Simulation summary

Ca2FeNbO6 (P21/c) | r2SCAN+U | root-mean-square displacement of niobium atoms along a at 298 K 0.057 Å | rms displacement of Nb along the b axis at 298 K 0.057 Å | rms thermal displacement of Nb atoms parallel to c at 298 K 0.057 Å | root-mean-square displacement of oxygen atoms along a at 298 K 0.079 Å | rms displacement of O along the b axis at 298 K 0.079 Å | rms thermal displacement of O atoms parallel to c at 298 K 0.080 Å
CdMgS2 (R-3m) | r²SCAN | rms thermal displacement of Mg atoms parallel to c at 298 K 0.101 Å | u_rms of Mg perpendicular to c at 298 K 0.101 Å | rms thermal displacement of Cd atoms parallel to c at 298 K 0.098 Å | u_rms of Cd perpendicular to c at 298 K 0.099 Å | rms thermal displacement of S atoms parallel to c at 298 K 0.091 Å | u_rms of S perpendicular to c at 298 K 0.091 Å
GaCd2CuTe4 (I-42m) | r2SCAN+rVV10 | rms thermal displacement of Te atoms parallel to c at 298 K 0.115 Å | u_rms of Te perpendicular to c at 298 K 0.117 Å
CdGdCsTe3 (Cmcm) | r2SCAN+rVV10 | root-mean-square displacement of cesium atoms along a at 298 K 0.149 Å | rms displacement of Cs along the b axis at 298 K 0.145 Å | rms thermal displacement of Cs atoms parallel to c at 298 K 0.188 Å | root-mean-square displacement of gadolinium atoms along a at 298 K 0.103 Å | rms displacement of Gd along the b axis at 298 K 0.136 Å | rms thermal displacement of Gd atoms parallel to c at 298 K 0.106 Å
Al2Ba3N4 (Pnna) | r²SCAN | root-mean-square displacement of barium atoms along a at 298 K 0.097 Å | rms displacement of Ba along the b axis at 298 K 0.106 Å | rms thermal displacement of Ba atoms parallel to c at 298 K 0.098 Å | root-mean-square displacement of aluminum atoms along a at 298 K 0.079 Å | rms displacement of Al along the b axis at 298 K 0.071 Å | rms thermal displacement of Al atoms parallel to c at 298 K 0.079 Å
Bi2YO4Br (P4/mmm) | r²SCAN | rms thermal displacement of Br atoms parallel to c at 298 K 0.129 Å | u_rms of Br perpendicular to c at 298 K 0.117 Å
Ca3SeO6 (R-3) | r²SCAN | rms thermal displacement of Ca atoms parallel to c at 298 K 0.079 Å | u_rms of Ca perpendicular to c at 298 K 0.073 Å | rms thermal displacement of Se atoms parallel to c at 298 K 0.062 Å | u_rms of Se perpendicular to c at 298 K 0.058 Å | rms thermal displacement of O atoms parallel to c at 298 K 0.083 Å | u_rms of O perpendicular to c at 298 K 0.079 Å
Hf (P63/mmc) | r²SCAN | rms thermal displacement of Hf atoms parallel to c at 298 K 0.079 Å | u_rms of Hf perpendicular to c at 298 K 0.077 Å